First-principles data

ωB97M-V/SMD//B3LYP-D4 with no outer waters gives the aqueous species Fe(NH2OH)(H2O)5²⁺ (octahedral, quintet, ligand bound by 1 O on N, protonated at amine N; ligand, in any protonation state: hydroxylamine) an IAO net charge q(Fe) of 1.42 e, a NH2OH ligand group charge from intrinsic atomic orbital analysis of 0.13 e, an IAO charge per coordinated H2O (avg.) of 0.09 e, a maximum hydrogen IAO charge of 0.436 e and a Nα − Nβ on Fe of 3.78.
ωB97M-V/SMD//B3LYP-D4 with no outer waters gives [Fe(C2H8NO)2(OH)2(H2O)2]3+ (solvent: water) (octahedral, sextet, ligand bound by 2 alcohol OH, protonated at amine N ×2 and coordinated alcohol O ×2; ligand, in any protonation state: ethanolamine) an IAO net charge q(Fe) of 1.89 e, a mean intrinsic atomic orbital charge per ethanolamine ligand of 1.01 e, an average IAO charge per hydroxide ligand of -0.57 e, an IAO charge per coordinated H2O (avg.) of 0.11 e, a maximum hydrogen IAO charge of 0.444 e and a Nα − Nβ on Fe of 4.30.
ωB97M-V/SMD//B3LYP-D4 with no outer waters predicts that aqueous-phase [Fe(CN)2(H2O)4]+ (octahedral, sextet, ligand bound by 2 C; ligand, in any protonation state: cyanide) has an IAO net charge q(Fe) of 1.88 e, a ⟨q_IAO(CN)⟩ per ligand of -0.71 e, an IAO charge per coordinated H2O (avg.) of 0.14 e, a maximum hydrogen IAO charge of 0.453 e and a Nα − Nβ on Fe of 4.35.
ωB97M-V/SMD//B3LYP-D4 with no outer waters gives aqueous-phase [FeF(OH)(H2O)4]+ (octahedral, S = 5/2) an IAO net charge q(Fe) of 1.91 e, an IAO atomic charge of the fluorine ligand of -0.73 e, an IAO charge per coordinated H2O (avg.) of 0.11 e, an IAO partial charge of the OH ligand of -0.60 e, a maximum hydrogen IAO charge of 0.442 e and a Nα − Nβ on Fe of 4.30.